{"compound": "Cu2CdSnTe2S2", "space_group": "Fmm2", "system": "neutral Cu vacancy, Cu-rich", "method": "r2SCAN", "formation energy [eV]": 0.3}
{"compound": "HfTaC2", "space_group": "P4/mmm, No. 123", "system": "V_{C}^{×}, C-rich conditions", "method": "r2SCAN", "formation energy [eV]": 0.8}
{"compound": "InGe2SbTe5", "space_group": "P3m1, No. 156", "system": "V_{Ge}^{×}, Ge-rich conditions", "method": "r2SCAN+rVV10", "formation energy [eV]": 0.0}
{"compound": "Sc2SeS2", "space_group": "Immm, No. 71", "system": "V_{S}^{×}, S-rich conditions", "method": "r2SCAN", "formation energy [eV]": 4.2}
{"compound": "Ag2CdSiTe2Se2", "space_group": "C2, No. 5", "system": "V_{Ag}^{×}, Ag-rich conditions", "method": "r2SCAN+rVV10", "formation energy [eV]": 0.5}
{"compound": "Cd4ZnTe5", "space_group": "I-4", "system": "neutral Te vacancy, Te-rich", "method": "r2SCAN+rVV10", "formation energy [eV]": 2.7}
{"compound": "Ba5Ta4O15", "space_group": "P-3m1, No. 164", "system": "V_{Ta}^{×}, Ta-rich conditions", "method": "r2SCAN", "formation energy [eV]": 12.5}
{"compound": "BaTeSe2", "space_group": "Pm, No. 6", "system": "V_{Te}^{×}, Te-rich conditions", "method": "r2SCAN+rVV10", "formation energy [eV]": 0.4}